Computed values

compound  symmetry  functional  result
C10H10BaO8S2  C2/c  r2SCAN+rVV10  mean net atomic charge of Ba from Bader analysis 1.75 e; mean net atomic charge of H from Bader analysis 0.30 e; mean net atomic charge of C from Bader analysis -0.05 e; mean net atomic charge of O from Bader analysis -1.38 e; mean net atomic charge of S from Bader analysis 3.39 e
Zn$_3$Au$_3$Mg  R-3  DFT-r2SCAN  mean net atomic charge of Mg from Bader analysis 1.61 e; mean net atomic charge of Au from Bader analysis -0.94 e; mean net atomic charge of Zn from Bader analysis 0.40 e
CuCo$_2$Ge$_2$  Pmma  DFT-r2SCAN  mean net atomic charge of Co from Bader analysis -0.10 e; mean net atomic charge of Cu from Bader analysis 0.01 e; mean net atomic charge of Ge from Bader analysis 0.09 e
ZrNaCs$_2$OF$_5$  I4mm  DFT-r2SCAN  mean net atomic charge of Cs from Bader analysis 0.90 e; mean net atomic charge of Na from Bader analysis 0.91 e; mean net atomic charge of Zr from Bader analysis 2.70 e; mean net atomic charge of O from Bader analysis -1.28 e; mean net atomic charge of F from Bader analysis -0.83 e
AgLaCaTeSe$_2$  Cmcm  r2SCAN+rVV10  mean net atomic charge of Ag from Bader analysis 0.00 e; mean net atomic charge of Ca from Bader analysis 1.52 e; mean net atomic charge of La from Bader analysis 1.79 e; mean net atomic charge of Te from Bader analysis -0.99 e; mean net atomic charge of Se from Bader analysis -1.16 e
PtPd$_5$Zr$_2$  Pbam  DFT-r2SCAN  mean net atomic charge of Zr from Bader analysis 1.84 e; mean net atomic charge of Pd from Bader analysis -0.54 e; mean net atomic charge of Pt from Bader analysis -0.95 e
SnIr$_5$Mn$_2$B$_2$  P4/mbm  DFT-r2SCAN  mean net atomic charge of Mn from Bader analysis 1.08 e; mean net atomic charge of Ir from Bader analysis -0.69 e; mean net atomic charge of Sn from Bader analysis 0.90 e; mean net atomic charge of B from Bader analysis 0.20 e
VGe$_2$  Fddd  DFT-r2SCAN  mean net atomic charge of V from Bader analysis 0.81 e; mean net atomic charge of Ge from Bader analysis -0.41 e
NiMnTa$_4$  I422  DFT-r2SCAN  mean net atomic charge of Ta from Bader analysis 0.57 e; mean net atomic charge of Mn from Bader analysis -0.84 e; mean net atomic charge of Ni from Bader analysis -1.44 e
HfCdGeO$_5$  C2/c  DFT-r2SCAN  mean net atomic charge of Cd from Bader analysis 1.39 e; mean net atomic charge of Hf from Bader analysis 2.77 e; mean net atomic charge of Ge from Bader analysis 2.47 e; mean net atomic charge of O from Bader analysis -1.33 e
Y2Ag2In  P4/mbm  DFT-r2SCAN  mean net atomic charge of Y from Bader analysis 1.66 e; mean net atomic charge of Ag from Bader analysis -1.32 e; mean net atomic charge of In from Bader analysis -0.68 e
BiAgCa  P6$_3$mc  r2SCAN+rVV10  mean net atomic charge of Ca from Bader analysis 1.40 e; mean net atomic charge of Ag from Bader analysis -0.45 e; mean net atomic charge of Bi from Bader analysis -0.95 e
Ni$_2$Te$_3$O$_8$  C2/c  r2SCAN+U  mean net atomic charge of Ni from Bader analysis 1.38 e; mean net atomic charge of Te from Bader analysis 2.36 e; mean net atomic charge of O from Bader analysis -1.23 e
CuPd$_2$Co  R-3m  DFT-r2SCAN  mean net atomic charge of Co from Bader analysis 0.37 e; mean net atomic charge of Pd from Bader analysis -0.27 e; mean net atomic charge of Cu from Bader analysis 0.17 e
Pt2MnGa  I4/mmm  DFT-r2SCAN  mean net atomic charge of Pt from Bader analysis -0.86 e; mean net atomic charge of Mn from Bader analysis 0.99 e; mean net atomic charge of Ga from Bader analysis 0.72 e
RhMo$_2$V$_3$  P4/mmm  DFT-r2SCAN  mean net atomic charge of V from Bader analysis 0.81 e; mean net atomic charge of Mo from Bader analysis -0.61 e; mean net atomic charge of Rh from Bader analysis -1.19 e
GaRuCo$_2$Sc$_4$  R-3m  DFT-r2SCAN  mean net atomic charge of Sc from Bader analysis 1.46 e; mean net atomic charge of Co from Bader analysis -1.16 e; mean net atomic charge of Ru from Bader analysis -2.05 e; mean net atomic charge of Ga from Bader analysis -1.46 e
Cu$_3$RhNi$_2$  P2$_1$/m  DFT-r2SCAN  mean net atomic charge of Ni from Bader analysis 0.02 e; mean net atomic charge of Rh from Bader analysis -0.25 e; mean net atomic charge of Cu from Bader analysis 0.07 e
Fe$_{12}$Pr$_2$P$_7$  P3  DFT-r2SCAN  mean net atomic charge of Pr from Bader analysis 1.49 e; mean net atomic charge of Fe from Bader analysis 0.39 e; mean net atomic charge of P from Bader analysis -1.09 e
Ca2PtGe3  Cm  DFT-r2SCAN  mean net atomic charge of Ca from Bader analysis 1.37 e; mean net atomic charge of Pt from Bader analysis -1.41 e; mean net atomic charge of Ge from Bader analysis -0.44 e
Ir$_3$Co  Imm2  DFT-r2SCAN  mean net atomic charge of Co from Bader analysis 0.60 e; mean net atomic charge of Ir from Bader analysis -0.20 e
MnKRbCl$_6$  P312  r2SCAN+U+rVV10  mean net atomic charge of Rb from Bader analysis 0.89 e; mean net atomic charge of K from Bader analysis 0.86 e; mean net atomic charge of Mn from Bader analysis 1.69 e; mean net atomic charge of Cl from Bader analysis -0.57 e
AuRh$_5$Ti$_6$  Immm  DFT-r2SCAN  mean net atomic charge of Ti from Bader analysis 1.38 e; mean net atomic charge of Rh from Bader analysis -1.37 e; mean net atomic charge of Au from Bader analysis -1.45 e
Zr4ZnC3  P63/mmc  DFT-r2SCAN  mean net atomic charge of Zr from Bader analysis 1.82 e; mean net atomic charge of Zn from Bader analysis -1.05 e; mean net atomic charge of C from Bader analysis -2.08 e
Pd$_4$HfSc$_3$  R-3m  DFT-r2SCAN  mean net atomic charge of Sc from Bader analysis 1.60 e; mean net atomic charge of Hf from Bader analysis 1.67 e; mean net atomic charge of Pd from Bader analysis -1.62 e
Ga$_8$Co$_2$Pr  Pbam  DFT-r2SCAN  mean net atomic charge of Pr from Bader analysis 1.42 e; mean net atomic charge of Co from Bader analysis -0.54 e; mean net atomic charge of Ga from Bader analysis -0.04 e
Tl$_2$SeS  Fmmm  r2SCAN+rVV10  mean net atomic charge of Tl from Bader analysis 0.71 e; mean net atomic charge of Se from Bader analysis -0.65 e; mean net atomic charge of S from Bader analysis -0.78 e
CsK2PuF6  R3  r2SCAN+U  mean net atomic charge of Cs from Bader analysis 0.92 e; mean net atomic charge of K from Bader analysis 0.89 e; mean net atomic charge of Pu from Bader analysis 2.28 e; mean net atomic charge of F from Bader analysis -0.83 e
CeB$_2$C  R-3m  DFT-r2SCAN  mean net atomic charge of Ce from Bader analysis 1.66 e; mean net atomic charge of B from Bader analysis 0.35 e; mean net atomic charge of C from Bader analysis -2.36 e
Si  Cm  DFT-r2SCAN  mean net atomic charge of Si from Bader analysis 0.00 e
Zn$_4$Au$_5$Cu  P4/mmm  DFT-r2SCAN  mean net atomic charge of Cu from Bader analysis 0.35 e; mean net atomic charge of Au from Bader analysis -0.58 e; mean net atomic charge of Zn from Bader analysis 0.63 e
AgNa$_3$H$_4$  Pmn2$_1$  DFT-r2SCAN  mean net atomic charge of Na from Bader analysis 0.83 e; mean net atomic charge of Ag from Bader analysis -0.04 e; mean net atomic charge of H from Bader analysis -0.61 e